Calculated properties

When ZnGa2SiO6 (P-6m2) is calculated with MACE-MPA-0 (machine-learned potential) (remark: doubtful: it includes the strain energy of another functional's geometry), the formation energy from the elements is -1.88 eV atom⁻¹. When Ag6O8SSn (I4_1/amd) ((110) plane strained biaxially by +2%, remaining dimensions unchanged) is calculated with GAM, the theoretical energy band gap is 0.00 eV. When AgAuCo2In2 (P3m1) is calculated with PET-OMat-S (machine-learned potential), the lowest optical-branch frequency at the BZ center (negative for an imaginary mode) is 65.63 cm-1. When Ag4Au5Cu (P2/m) is calculated with r2SCAN, the density of states within about 0.2 eV of the Fermi energy is 0.246 states/eV per atom, the G_Hill is 19.36 GPa, the Hill-averaged Young's modulus is 55.27 GPa, the Poisson's ratio (Voigt–Reuss–Hill average) is 0.428, the v_L (polycrystal) is 3.240 km/s and the transverse sound velocity v_t of the polycrystalline aggregate is 1.152 km/s. We ran PET-OMAD-S (machine-learned potential) on Ge5SeSnTe5 (Cm) and found that its formation energy from the elements is -0.15 eV atom⁻¹. When Ru4IrRhSi2 (P-4m2) is calculated with HSE06, the formation energy from the elements is -0.09 eV atom⁻¹. When Ag2Cu2Ni3 (C2/m) is calculated with PET-OMat-S (machine-learned potential) (remark: without LO-TO splitting), the highest-frequency Γ mode without LO–TO splitting is 233 cm-1. When PdAuSn2 (P-3m1) (at 2 GPa) is calculated with PBEsol, the V/N is 20.5 Å3/atom. When BF2 (Fm-3m) is calculated with r2SCAN+rVV10, the reflectance at 589 nm is 4.701 %, the refractive index at 589 nm is 1.552, the extinction coefficient k at 589 nm is 0.039, the refractive index at 193 nm is 1.830 and the extinction coefficient k at 193 nm is 0.216. We ran r2SCAN on NTi6Y2 (P-3m1) and found that its cell parameter a is 6.398 Å, its unit-cell parameter c is 4.805 Å, its ρ is 4.670 g/cm3, its average nearest-neighbor distance ⟨d_NN⟩ is 2.297 Å, its minimum first-shell coordination distance d_min of Y is 3.112 Å and its longest Y–X distance (X = first-shell neighbor) is 3.204 Å. When Al2CuPSe2 (I-4m2) is calculated with HSE06, the theoretical minimum direct energy gap is 2.114 eV. When AsCr3 (Pm-3n) is calculated with RPA@r2SCAN, the formation energy from the elements is -0.12 eV atom⁻¹. When tungsten digermanide (I4/mmm) is calculated with SevenNet-0 (machine-learned potential), the formation energy from the elements is -0.02 eV atom⁻¹. We ran r2SCAN on B4CoCr6Fe (Amm2) (biaxially strained by -1.6% in the (001) plane) and found that its cell parameter a is 4.114 Å, its lattice parameter b is 6.990 Å, its unit-cell parameter c is 7.314 Å, its ρ is 7.422 g/cm3, its average nearest-neighbor distance ⟨d_NN⟩ is 2.114 Å and its minimum first-shell coordination distance d_min of B is 2.032 Å. We ran PBEsol on Ag2CoY8 (C2/m) (under uniaxial strain of +1.5% in the [001] direction) and found that its density of states within about 0.4 eV of the Fermi energy is 0.981 states/eV per atom, its E(ε) − E(0) is 1.030 meV atom⁻¹ and its uniaxial stress (tension positive) is 0.859 GPa. We ran r2SCAN+D3(BJ) on C16H15 (P-1) and found that its formation energy from the elements is -0.10 eV atom⁻¹. We ran OFR2 on AsFeMn2 (F-43m) (under uniaxial strain of +1% in the [111] direction) (remark: doubtful) and found that its density of states within about 0.2 eV of the Fermi energy is 0.649 states/eV per atom, its average band velocity magnitude at E_F is 1.910 10⁵ m/s, its electron spin polarization in an energy window around E_F is 98.75 % and its highest spin magnetic moment among all atomic sites is 2.700 μB. When Cr2HfN2Ti (Pm) is calculated with HSE06 (remark: doubtful), the highest spin magnetic moment among all atomic sites is 1.989 μB. When C2Cl16Si6 (P-1) (at 4.5 GPa) is calculated with r2SCAN+D3(BJ), the m_e* is 0.97 m_e. We ran r2SCAN+D3(BJ) on In3Te4 (R-3m) (applied [11-20]–[0001] shear of +2.25%) and found that its average nearest-neighbor distance ⟨d_NN⟩ is 2.926 Å, its minimum first-shell coordination distance d_min of Te is 2.860 Å and its longest Te–X distance (X = first-shell neighbor) is 3.234 Å. We ran r2SCAN on Mn3Sn2 (Pnma) (+1.8% shear strain between [100] and [010]) (remark: doubtful) and found that its E(ε) − E(0) is 1.134 meV atom⁻¹ and its shear stress σ_s is 1.073 GPa. When AlCl6Y (C2) (biaxially strained by -1% in the (001) plane) is calculated with HSE06+D3, the V/N is 26.7 Å3/atom. We ran HSE06 on LaAgPb (P63mc) and found that its formation energy from the elements is -0.64 eV atom⁻¹. We ran HSE06 on Au3InMn (P2_1/m) and found that its V/N is 18.1 Å3/atom.